Calculated properties

Task: estimate the transition-state theory on ωB97M-V//PBE0-D3(BJ) result for the gas-phase reaction Rh(allyl)(CO)2 + NH3 → Rh(NH2)(CO)2 + propene (remark: not checked against measurements; the saddle lies below the separated products; the barrier from the reactants' complex may be much higher).
Answer: log10 of the pseudo-first-order rate constant in s⁻¹ at 100 Pa of co-reactant and 200 °C -7.4, log10 of the pseudo-first-order rate constant in s⁻¹ at 100 Pa of co-reactant and 300 °C -5.7 and log10 of the pseudo-first-order rate constant in s⁻¹ at 100 Pa of co-reactant and 400 °C -4.4

Q: What does transition-state theory on r2SCAN-D4//PBE0-D3(BJ) give for the gas-phase reaction AlEt3 + NH3 → AlEt2(NH2) + C2H6 (remark: not checked against measurements; the barrier from the reactants' complex may be much higher)?
A: The log10 of the pseudo-first-order rate constant in s⁻¹ at 100 Pa of co-reactant and 200 °C is 2.9, the log10 of the pseudo-first-order rate constant in s⁻¹ at 100 Pa of co-reactant and 300 °C is 2.8 and the log10 of the pseudo-first-order rate constant in s⁻¹ at 100 Pa of co-reactant and 400 °C is 2.8.

Q: What does transition-state theory on ωB97M-V//PBE0-D3(BJ) give for the gas-phase reaction PdCp(allyl) + H2O → Pd(allyl)(OH) + CpH (remark: not checked against measurements; the saddle lies below the separated products; the barrier from the reactants' complex may be much higher)?
A: The log10 of the pseudo-first-order rate constant in s⁻¹ at 100 Pa of co-reactant and 200 °C is -6.5, the log10 of the pseudo-first-order rate constant in s⁻¹ at 100 Pa of co-reactant and 300 °C is -4.5 and the log10 of the pseudo-first-order rate constant in s⁻¹ at 100 Pa of co-reactant and 400 °C is -3.5.

Task: estimate the transition-state theory on PBE0-D3(BJ) result for the gas-phase reaction Sn(hfac)2 + H2O → Sn(OH)(hfac) + Hhfac (hfac: hexafluoroacetylacetonato) (remark: not checked against measurements; the saddle lies below the separated products; the barrier from the reactants' complex may be much higher).
Answer: log10 of the pseudo-first-order rate constant in s⁻¹ at 100 Pa of co-reactant and 200 °C -1.7, log10 of the pseudo-first-order rate constant in s⁻¹ at 100 Pa of co-reactant and 300 °C -1.0 and log10 of the pseudo-first-order rate constant in s⁻¹ at 100 Pa of co-reactant and 400 °C -0.6